Calculated properties

Task: estimate the LAK on r2SCAN geometries result for a Ga atom (bonded to 5 O at 1.83 to 2.04 Å) in amorphous InGaZnO4 of low density (5.24 g/cm³) (defect-free, quenched sample 3) (remark: such values missed their lab check; a learned potential made the glass).
Answer: gallium-71 quadrupolar coupling C_Q -25.4 MHz

Q: What does LAK on r2SCAN geometries give for a Ga atom (bonded to 5 O; to 6 O without the defect; 2.45 Å from the defect) at an O vacancy holding two H (charge +2; as one H on metal and a hydroxyl; the missing O was bonded to 1 In, 1 Ga and 2 Zn; nearest metals In at 1.8 Å, Zn at 2.0 Å, Zn at 2.2 Å, Ga at 2.4 Å and Zn at 3.6 Å) in amorphous 2:1:1 indium-gallium-zinc oxide (remark: such values missed their lab check; a learned potential made the glass)?
A: The gallium-71 quadrupolar coupling C_Q is 16.5 MHz.

Q: What does HSE06 on r2SCAN geometries give for a Ga atom (bonded to 5 O; 3.94 Å from the defect) at an O vacancy holding one H (charge -1; as H on metal; the missing O was bonded to 2 In, 1 Ga and 1 Zn; nearest metals Ga at 1.8 Å, In at 1.9 Å, Zn at 2.6 Å, In at 3.0 Å and Ga at 3.6 Å) in amorphous In-Ga-Zn oxide (In:Ga:Zn = 1:3:2) (remark: such values missed their lab check; a learned potential made the glass; it may ionize in a larger cell; metals trap two of the electrons, and in HSE06 such forms are almost never as stable as charge +1)?
A: The gallium-71 quadrupolar coupling C_Q is 10.5 MHz.

Q: What does r2SCAN give for a Ga atom (bonded to 6 O; 2.89 Å from the defect) at interstitial H (charge +1; as a hydroxyl; nearest metals Ga at 2.3 Å, Ga at 2.6 Å, Ga at 2.6 Å, Ga at 2.7 Å and Ga at 2.9 Å) in a-InGaO (In:Ga = 1:5) (remark: such values missed their lab check; a learned potential made the glass)?
A: The gallium-71 quadrupolar coupling C_Q is -8.3 MHz and the electric field gradient asymmetry parameter is 0.50.

Task: estimate the r2SCAN with semicore states result for a Ga atom (bonded to 5 O at 1.88 to 2.31 Å) in amorphous 2:2:1 indium-gallium-zinc oxide (quenched structure 6, no defects) (remark: such values missed their lab check; a learned potential made the glass).
Answer: gallium-71 quadrupolar coupling C_Q -11.2 MHz

Task: estimate the r2SCAN with semicore states result for a Ga atom (bonded to 4 O at 1.79 to 1.90 Å) in amorphous In-Ga-Zn oxide (In:Ga:Zn = 1:1:4) (defect-free, quenched sample 4) (remark: such values missed their lab check; a learned potential made the glass; the sign means little, as η is near 1).
Answer: gallium-71 quadrupolar coupling C_Q 15.5 MHz

Q: What does HSE06 on r2SCAN geometries give for a Ga atom (bonded to 5 O; 3.50 Å from the defect) at interstitial H (charge -1; as H on metal; nearest metals Zn at 1.8 Å, In at 2.0 Å, In at 2.1 Å, Zn at 3.2 Å and In at 3.3 Å) in amorphous 10:1:1 indium-gallium-zinc oxide (remark: such values missed their lab check; a learned potential made the glass; usually not the lowest form at this charge)?
A: The gallium-71 quadrupolar coupling C_Q is 22.1 MHz.

Q: What does LAK on r2SCAN geometries give for a Ga atom (bonded to 5 O; 3.47 Å from the defect) at an O vacancy (charge +2; the missing O was bonded to 3 Ga; nearest metals Ga at 1.7 Å, Ga at 2.0 Å, Ga at 2.0 Å, Ga at 3.0 Å and Ga at 3.5 Å) in Ga2O3 in the amorphous phase (remark: such values missed their lab check; a learned potential made the glass; includes a lasting rearrangement of the glass)?
A: The gallium-71 quadrupolar coupling C_Q is -20.7 MHz.

Task: estimate the LAK on r2SCAN geometries result for a Ga atom (bonded to 4 O; 3.42 Å from the defect) at an O vacancy holding two H (charge +2; as one H on metal and a hydroxyl; the missing O was bonded to 3 Ga; nearest metals Ga at 1.8 Å, Ga at 1.9 Å, Ga at 2.2 Å, Ga at 3.4 Å and Ga at 3.7 Å) in a-GaZnO (Ga:Zn = 5:1) (remark: such values missed their lab check; a learned potential made the glass).
Answer: gallium-71 quadrupolar coupling C_Q 25.8 MHz

Q: What does HSE06 on r2SCAN geometries give for a Ga atom (neighbours O at 1.83, 1.85 and 1.90 Å; H at 1.57 Å; nearest metal Zn at 3.05 Å; 1.57 Å from the defect) at an O vacancy holding two H (charge +2; as one H on metal and a hydroxyl; the missing O was bonded to 1 In, 1 Ga and 1 Zn; nearest metals Ga at 2.1 Å, Zn at 2.5 Å, In at 2.7 Å, Zn at 3.3 Å and Ga at 3.5 Å) in amorphous 1:3:6 indium-gallium-zinc oxide (remark: such values missed their lab check; a learned potential made the glass)?
A: The gallium-71 quadrupolar coupling C_Q is 20.9 MHz and the electric field gradient asymmetry parameter is 0.87.

Q: What does r2SCAN give for a Ga atom (bonded to 4 O; 3.75 Å from the defect) at interstitial H (charge +1; as a hydroxyl; nearest metals Ga at 2.4 Å, In at 2.6 Å, In at 2.6 Å, In at 2.9 Å and In at 3.2 Å) in a-InGaO (In:Ga = 1:1) (remark: such values missed their lab check; a learned potential made the glass)?
A: The gallium-71 quadrupolar coupling C_Q is 18.2 MHz and the electric field gradient asymmetry parameter is 0.88.

Q: What does HSE06 on r2SCAN geometries give for a Ga atom (bonded to 4 O; 3.97 Å from the defect) at an O vacancy (charge +2; the missing O was bonded to 2 In and 2 Ga; nearest metals In at 2.1 Å, Ga at 2.4 Å, Ga at 2.5 Å, In at 2.5 Å and Ga at 3.6 Å) in a-InGaO (In:Ga = 1:2) (remark: such values missed their lab check; a learned potential made the glass)?
A: The gallium-71 quadrupolar coupling C_Q is 19.4 MHz.

Task: estimate the LAK on r2SCAN geometries result for a Ga atom (bonded to 4 O; 3.51 Å from the defect) at an O vacancy holding two H (charge 0; as two H on metals; the missing O was bonded to 2 Ga and 1 Zn; nearest metals Ga at 1.8 Å, Zn at 1.9 Å, Ga at 2.2 Å, Zn at 3.2 Å and Ga at 3.2 Å) in a-GaZnO (Ga:Zn = 1:1) (remark: such values missed their lab check; a learned potential made the glass).
Answer: gallium-71 quadrupolar coupling C_Q -9.8 MHz

Q: What does r2SCAN give for a Ga atom (bonded to 5 O; 3.75 Å from the defect) at interstitial H (charge -1; as a hydroxyl; nearest metals Zn at 2.3 Å, In at 2.5 Å, In at 2.6 Å, In at 2.6 Å and In at 2.8 Å) in amorphous In-Ga-Zn oxide (In:Ga:Zn = 4:1:1) (remark: such values missed their lab check; a learned potential made the glass; it may ionize in a larger cell; metals trap two of the electrons, and in HSE06 such forms are almost never as stable as charge +1)?
A: The gallium-71 quadrupolar coupling C_Q is -20.6 MHz and the electric field gradient asymmetry parameter is 0.82.

Task: estimate the r2SCAN result for a Ga atom (bonded to 4 O at 1.80 to 1.93 Å) in amorphous 3:2:1 indium-gallium-zinc oxide (quenched structure 1, no defects) (remark: such values missed their lab check; a learned potential made the glass).
Answer: gallium-71 quadrupolar coupling C_Q 26.3 MHz and electric field gradient asymmetry parameter 0.63

Task: estimate the r2SCAN result for a Ga atom (bonded to 4 O at 1.82 to 1.91 Å) in a-GaZnO (Ga:Zn = 1:5) (quenched structure 1, no defects) (remark: such values missed their lab check; a learned potential made the glass).
Answer: gallium-71 quadrupolar coupling C_Q 17.7 MHz and electric field gradient asymmetry parameter 0.82